First-principles data

crystal; space group; case; method; remark; result
monoclinic AcAsN₃PZn₂; Cm; -; DFT-PBEsol; -; volume 15.0 Å³/atom
monoclinic CdHg₂Mg₃S₆; C2/m; -; DFT-r2SCAN; doubtful: it includes the strain energy of another functional's geometry; E_f -0.93 eV atom⁻¹
monoclinic BaC₃Cd₂N₆; C2/m; -; BLYP; -; E_f -0.37 eV atom⁻¹
orthorhombic ordered Hg₀.₇₅Zn₀.₂₅Se₀.₂₅S₀.₂₅Te₀.₅; Amm2; -; DFT-PBEsol; -; volume 29.0 Å³/atom
rhombohedral AlInMgO₄; R3m; uniaxial strain ε = +1% along [0001]; PBEsol on HSE06 bands + SOC; -; "300 K electron mobility averaged over x, y and z 213.8 cm2/V·s; longitudinal electron mobility (parallel to stress, 300 K) 162.2 cm2/V·s; average μe perpendicular to the stress direction at T = 300 K 239.6 cm2/V·s"
tetragonal Cd₅OTe₄; I4̄m2; -; DFT-PBEsol; -; "hole effective mass mh* harmonically averaged over directions 0.692 mₑ; Voigt–Reuss–Hill shear modulus 11.58 GPa; VRH-averaged elastic modulus E 32.17 GPa; elastic stiffness constant C11 75.53 GPa; elastic stiffness constant C12 39.45 GPa"
CdHgSe2; P3m1; 3 + 3 superlattice; PET-OMAD-S (machine-learned potential); -; "orientation-averaged phonon thermal conductivity at 300 K 0.815 W m-1 K-1; in-plane (⊥ c) lattice thermal conductivity at 300 K 0.914 W m-1 K-1; c-axis lattice thermal conductivity at 300 K 0.617 W m-1 K-1; average κL at 300 K (isotopically pure) 0.820 W m-1 K-1"
tetragonal Ag₃Al₄Co; P4/mmm; -; DFT-PBEsol; -; volume 14.8 Å³/atom
tetragonal SnTi₂; I4/mmm; +2.4% shear deformation between [001] and [100]; DFT-PBEsol; -; lowest zone-centre optic mode frequency (negative when imaginary) 192.4 cm^-1
rhombohedral BiCsF₆Rb₂; R3; -; DFT-PBEsol; without LO-TO splitting; highest Γ-point phonon frequency 416 cm^-1
ScAuCu; P4/mmm; -; LDA (VWN); -; computed Eg 0.00 eV
orthorhombic FeGaInMn; Pmmm; -2% equibiaxial strain in (010); LAK; -; "mean density of states in a window of roughly ±0.2 eV centred on EF 0.340 states/eV per atom; Fermi velocity averaged over the Fermi surface 6.835 10⁵ m/s; spin polarisation near the Fermi level -14.16 %; largest single-site spin moment (m_max) 3.636 Bohr magnetons"